hexagonal Pd3B [P6_322] was studied in optB88-vdW, where its average DOS within approximately ±0.2 eV of the Fermi level equals 0.345 states/eV per atom.
Within DFT-LDA, LaPd3Si [P4mm] is found to have an average DOS within approximately ±0.2 eV of the Fermi level of 0.600 states/eV per atom.
famatinite-type Cu3AsSe4 (+1.5% shear strain between [110] and [001]) was studied in DFT (PBEsol), where its average DOS within approximately ±0.2 eV of the Fermi level equals 0.335 states/eV per atom, its E(ε) − E(0) equals 0.502 meV/atom and its shear stress equals 0.500 GPa.
Within r2SCAN meta-GGA, cubic LaYInAl [F-43m] (on the lattice of LaYInZn) is found to have an average DOS within approximately ±0.2 eV of the Fermi level of 0.414 states/eV per atom and a ⟨v_F⟩ of 5.307 10⁵ m/s.
Within WC, Sc2HfMn [P4/mmm] is found to have an average DOS within approximately ±0.2 eV of the Fermi level of 1.636 states/eV per atom, a ⟨v_F⟩ of 2.085 10⁵ m/s, a near-E_F spin polarization of -36.92 % and a maximum spin magnetic moment on a single atom of 1.702 μ_B.
tetragonal SrAu2As2 [I4/mmm] was studied in DFT (PBEsol), where its average DOS within approximately ±0.2 eV of the Fermi level equals 0.337 states/eV per atom.
monoclinic RbK3N4F2 [Cm] was studied in rMS-RPBEl, where its average DOS within approximately ±0.2 eV of the Fermi level equals 0.482 states/eV per atom.
Within HSE06 hybrid DFT, hexagonal La2Cu2GeGa [P-6m2] is found to have an average DOS within approximately ±0.2 eV of the Fermi level of 0.445 states/eV per atom.